First-principles data

At the PBEsol on rescaled r2SCAN geometries level, an unsupported (100) film with a thickness of 0.21 nm, made of tetragonal ditungsten nitride (W2N) [I4_1/amd] (1 atomic layer) shows a largest atomic magnetic moment of 1.12 μB, a lowest atomic magnetic moment (negative if opposed to the largest) of -1.12 μB and a net sum of the atomic magnetic moments (per 6-atom cell) of 0.00 μB. At the RPBE on rescaled PBEsol geometries level, a free-standing 1.1 nm thick (110) film of Ni [Fm-3m] (9 atomic layers) shows a largest atomic magnetic moment of 0.78 μB, a lowest atomic magnetic moment (negative if opposed to the largest) of 0.65 μB and a net sum of the atomic magnetic moments (per 9-atom cell) of 6.27 μB. According to r²SCAN, decohesion at a (0001) layer of cadmium atoms substituting for ruthenium in hexagonal ruthenium (Ru) [P6_3/mmc] (3.95 Cd per nm² or 1 per 4 primitive cells of the plane, neutral cell, cut between atomic planes 2.13 Å apart) (remark: r2SCAN probably overstates the clean faces' magnetism) has a largest atomic magnetic moment (rigidly separated, far apart) of 0.54 μB. According to RPBE on rescaled r2SCAN geometries, a freestanding [2-1-10]-oriented nanowire, 0.87 nm in diameter, of hexagonal titanium (Ti) [P6_3/mmc] (10 atoms per repeat) (remark: functionals differ widely on its moments) has a largest atomic magnetic moment of 0.72 μB, a lowest atomic magnetic moment (negative if opposed to the largest) of -0.72 μB and a net sum of the atomic magnetic moments (per 10-atom cell) of 0.01 μB. According to r²SCAN, a freestanding [100]-oriented nanowire, 1.01 nm in diameter, of tetragonal titanium aluminide (TiAl) [P4/mmm] (indices of the four-atom cell, 20 atoms per repeat, as Al10Ti10) (remark: magnetic here, unlike the bulk, perhaps spuriously) has a largest atomic magnetic moment of 1.53 μB, a lowest atomic magnetic moment (negative if opposed to the largest) of -1.40 μB and a net sum of the atomic magnetic moments (per 20-atom cell) of 2.81 μB. At the r²SCAN level, Mn solute occupying a host-atom site in the Σ5 (210)/[001] symmetric tilt GB of fcc Cu (one Mn atom per 0.14 nm² of boundary, pulled along its normal at 0 K with the lateral lattice held, 30-site bicrystal 3.6 Å across at its narrowest with boundaries 12 Å apart) shows a largest atomic magnetic moment (at the highest normal stress) of 4.4 μB. At the PBEsol on rescaled r2SCAN geometries level, a freestanding [10-10]-oriented nanowire, 0.97 nm in diameter, of hexagonal tungsten carbide (WC) [P-6m2] (36 atoms per repeat, as W18C18) (remark: functionals differ widely on its moments) shows a largest atomic magnetic moment of 0.00 μB. According to RPBE on rescaled r2SCAN geometries, a freestanding [110]-oriented nanowire, 1.36 nm in diameter, of cubic ScAl [Pm-3m] (36 atoms per repeat, as Al18Sc18) (remark: functionals differ widely on its moments) has a largest atomic magnetic moment of 0.30 μB, a lowest atomic magnetic moment (negative if opposed to the largest) of -0.28 μB and a net sum of the atomic magnetic moments (per 36-atom cell) of 0.25 μB. According to r²SCAN, (10-10) cleavage through a layer of interstitial H in hexagonal silicon nitride (Si3N4) [P6_3/m] (β-Si3N4-type structure, 9.06 H per nm² or 2 per primitive cell of the plane, neutral cell, cut between atomic planes 1.24 Å apart, with Si outermost on both sides) (remark: the guest affects this cut only indirectly) has a largest atomic magnetic moment (at a rigid opening of 1.4 Å) of 0.22 μB, a largest atomic magnetic moment (at a rigid opening of 2.2 Å) of 0.42 μB and a largest atomic magnetic moment (rigidly separated, far apart) of 0.46 μB. According to r²SCAN, an unsupported (110) film with a thickness of 0.61 nm, made of cubic Mo3Al [Pm-3n] (7 atomic layers, both faces Mo-terminated and cut 0.87 Å above the next Al layer) (remark: magnetic here, unlike the bulk, perhaps spuriously; functionals differ widely on its moments) has a largest atomic magnetic moment of 0.63 μB, a lowest atomic magnetic moment (negative if opposed to the largest) of -0.03 μB and a net sum of the atomic magnetic moments (per 14-atom cell) of 2.98 μB.